Simulation summary

Calculations on IrCuS2 (C2/m) with r2SCAN with spin–orbit coupling yield a hole-band spin splitting of 0.00 meV, a spin-splitting parameter α of the valence band of 0.00 eV Å, a spin-orbit-induced spin splitting in the conduction band of 0.00 meV and a spin-splitting parameter α of the conduction band of 0.00 eV Å. With r2SCAN with spin–orbit coupling, we obtain for C10H12N2O6SZn (C2/c) a hole-band spin splitting of 0.00 meV, a spin-splitting parameter α of the valence band of 0.00 eV Å, a spin-orbit-induced spin splitting in the conduction band of 0.00 meV and a spin-splitting parameter α of the conduction band of 0.00 eV Å. With r2SCAN with spin–orbit coupling, we obtain for AlRb2H2F3 (Cmmm) a hole-band spin splitting of 0.00 meV, a spin-splitting parameter α of the valence band of 0.00 eV Å, a spin-orbit-induced spin splitting in the conduction band of 0.00 meV and a spin-splitting parameter α of the conduction band of 0.00 eV Å. Calculations on RhTlCl6 (C2) with r2SCAN with spin–orbit coupling yield a hole-band spin splitting of 10 meV, a spin-orbit-induced spin splitting in the conduction band of 0.00 meV and a spin-splitting parameter α of the conduction band of 0.05 eV Å. Calculations on ScLiK2P2 (Ibam) with r2SCAN with spin–orbit coupling yield a hole-band spin splitting of 0.00 meV, a spin-splitting parameter α of the valence band of 0.00 eV Å, a spin-orbit-induced spin splitting in the conduction band of 0.00 meV and a spin-splitting parameter α of the conduction band of 0.00 eV Å. Calculations on C16H20BrN (P21) with r2SCAN with spin–orbit coupling yield a hole-band spin splitting of 2 meV and a spin-orbit-induced spin splitting in the conduction band of 0.00 meV. With r2SCAN with spin–orbit coupling, we obtain for dicopper sulfide (Cu2S) (R-3m) a hole-band spin splitting of 0.00 meV, a spin-splitting parameter α of the valence band of 0.00 eV Å, a spin-orbit-induced spin splitting in the conduction band of 0.00 meV and a spin-splitting parameter α of the conduction band of 0.00 eV Å. With r2SCAN with spin–orbit coupling, we obtain for Ta2Ba5O9Cl2 (P63/mmc) a hole-band spin splitting of 0.00 meV, a spin-splitting parameter α of the valence band of 0.00 eV Å, a spin-orbit-induced spin splitting in the conduction band of 0.00 meV and a spin-splitting parameter α of the conduction band of 0.00 eV Å. Calculations on PbPtP2O8 (C2/m) with r2SCAN with spin–orbit coupling yield a hole-band spin splitting of 0.00 meV, a spin-splitting parameter α of the valence band of 0.00 eV Å, a spin-orbit-induced spin splitting in the conduction band of 0.00 meV and a spin-splitting parameter α of the conduction band of 0.00 eV Å. With r2SCAN with spin–orbit coupling, we obtain for SnNa2SiS4 (Pmn21) a hole-band spin splitting of 0.00 meV and a spin-orbit-induced spin splitting in the conduction band of 0.00 meV. Calculations on W3MgK4O12 (P-1) with r2SCAN with spin–orbit coupling yield a hole-band spin splitting of 0.00 meV, a spin-splitting parameter α of the valence band of 0.00 eV Å, a spin-orbit-induced spin splitting in the conduction band of 0.00 meV and a spin-splitting parameter α of the conduction band of 0.00 eV Å. Calculations on AgAt (F-43m) with r2SCAN with spin–orbit coupling yield a hole-band spin splitting of 4 meV and a spin-orbit-induced spin splitting in the conduction band of 0.00 meV. With r2SCAN with spin–orbit coupling, we obtain for C10H8N2O2S (P-1) a hole-band spin splitting of 0.00 meV, a spin-splitting parameter α of the valence band of 0.00 eV Å, a spin-orbit-induced spin splitting in the conduction band of 0.00 meV and a spin-splitting parameter α of the conduction band of 0.00 eV Å. With r2SCAN with spin–orbit coupling, we obtain for C10H17N3O4 (P21) a hole-band spin splitting of 2 meV and a spin-orbit-induced spin splitting in the conduction band of 0.00 meV. With r2SCAN with spin–orbit coupling, we obtain for IrPaS4 (Cccm) a hole-band spin splitting of 0.00 meV, a spin-splitting parameter α of the valence band of 0.00 eV Å, a spin-orbit-induced spin splitting in the conduction band of 0.00 meV and a spin-splitting parameter α of the conduction band of 0.00 eV Å. With r2SCAN with spin–orbit coupling, we obtain for Au2Sr5O8 (I4/mmm) a hole-band spin splitting of 0.00 meV, a spin-splitting parameter α of the valence band of 0.00 eV Å, a spin-orbit-induced spin splitting in the conduction band of 0.00 meV and a spin-splitting parameter α of the conduction band of 0.00 eV Å. With r2SCAN with spin–orbit coupling, we obtain for MgCdBr4 (R-3m) a hole-band spin splitting of 0.00 meV, a spin-splitting parameter α of the valence band of 0.00 eV Å, a spin-orbit-induced spin splitting in the conduction band of 0.00 meV and a spin-splitting parameter α of the conduction band of 0.00 eV Å. With r2SCAN with spin–orbit coupling, we obtain for TiAg8Se6 (Pmn21) a hole-band spin splitting of 0.00 meV, a spin-splitting parameter α of the valence band of 0.16 eV Å, a spin-orbit-induced spin splitting in the conduction band of 0.00 meV and a spin-splitting parameter α of the conduction band of 0.15 eV Å. Calculations on CuRb3Si4 (Pmmn) with r2SCAN with spin–orbit coupling yield a hole-band spin splitting of 0.00 meV, a spin-splitting parameter α of the valence band of 0.00 eV Å, a spin-orbit-induced spin splitting in the conduction band of 0.00 meV and a spin-splitting parameter α of the conduction band of 0.00 eV Å. With r2SCAN with spin–orbit coupling, we obtain for RbCa2IO6 (Pnnm) a hole-band spin splitting of 0.00 meV, a spin-splitting parameter α of the valence band of 0.00 eV Å, a spin-orbit-induced spin splitting in the conduction band of 0.00 meV and a spin-splitting parameter α of the conduction band of 0.00 eV Å. Calculations on ScAg2LuO4 (P-3m1) with r2SCAN with spin–orbit coupling yield a hole-band spin splitting of 0.00 meV, a spin-splitting parameter α of the valence band of 0.00 eV Å, a spin-orbit-induced spin splitting in the conduction band of 0.00 meV and a spin-splitting parameter α of the conduction band of 0.00 eV Å. With r2SCAN with spin–orbit coupling, we obtain for HfCu2Se3 (P21/m) a hole-band spin splitting of 0.00 meV, a spin-splitting parameter α of the valence band of 0.00 eV Å, a spin-orbit-induced spin splitting in the conduction band of 0.00 meV and a spin-splitting parameter α of the conduction band of 0.00 eV Å. Calculations on C10H13NO4 (P-1) with r2SCAN with spin–orbit coupling yield a hole-band spin splitting of 0.00 meV, a spin-splitting parameter α of the valence band of 0.00 eV Å, a spin-orbit-induced spin splitting in the conduction band of 0.00 meV and a spin-splitting parameter α of the conduction band of 0.00 eV Å. With r2SCAN with spin–orbit coupling, we obtain for Y2LiNaF8 (Cmcm) a hole-band spin splitting of 0.00 meV, a spin-splitting parameter α of the valence band of 0.00 eV Å, a spin-orbit-induced spin splitting in the conduction band of 0.00 meV and a spin-splitting parameter α of the conduction band of 0.00 eV Å. With r2SCAN with spin–orbit coupling, we obtain for La2GeB2O8 (Pbcn) a hole-band spin splitting of 0.00 meV, a spin-splitting parameter α of the valence band of 0.00 eV Å, a spin-orbit-induced spin splitting in the conduction band of 0.00 meV and a spin-splitting parameter α of the conduction band of 0.00 eV Å. Calculations on In2Ir4SrGe4 (I-42m) with r2SCAN with spin–orbit coupling yield a hole-band spin splitting of 21 meV, a spin-splitting parameter α of the valence band of 0.56 eV Å, a spin-orbit-induced spin splitting in the conduction band of 34 meV and a spin-splitting parameter α of the conduction band of 0.46 eV Å. Calculations on GaF3·3H2O (R3m) with r2SCAN with spin–orbit coupling yield a hole-band spin splitting of 0.00 meV and a spin-orbit-induced spin splitting in the conduction band of 0.00 meV. With r2SCAN with spin–orbit coupling, we obtain for SnCs2S14 (P21/c) a hole-band spin splitting of 0.00 meV, a spin-splitting parameter α of the valence band of 0.00 eV Å, a spin-orbit-induced spin splitting in the conduction band of 0.00 meV and a spin-splitting parameter α of the conduction band of 0.00 eV Å. Calculations on Cs2CuSb (Cmcm) with r2SCAN with spin–orbit coupling yield a hole-band spin splitting of 0.00 meV, a spin-splitting parameter α of the valence band of 0.00 eV Å, a spin-orbit-induced spin splitting in the conduction band of 0.00 meV and a spin-splitting parameter α of the conduction band of 0.00 eV Å. Calculations on BiLaOSe2 (P4/nmm) with r2SCAN with spin–orbit coupling yield a hole-band spin splitting of 0.00 meV, a spin-splitting parameter α of the valence band of 0.00 eV Å, a spin-orbit-induced spin splitting in the conduction band of 0.00 meV and a spin-splitting parameter α of the conduction band of 0.00 eV Å. Calculations on Al2GaN3 (Cm) with r2SCAN with spin–orbit coupling yield a hole-band spin splitting of 1 meV, a spin-splitting parameter α of the valence band of 0.14 eV Å and a spin-orbit-induced spin splitting in the conduction band of 0.00 meV. With r2SCAN with spin–orbit coupling, we obtain for Mo2Ba3O6N2 (R-3m) a hole-band spin splitting of 0.00 meV, a spin-splitting parameter α of the valence band of 0.00 eV Å, a spin-orbit-induced spin splitting in the conduction band of 0.00 meV and a spin-splitting parameter α of the conduction band of 0.00 eV Å.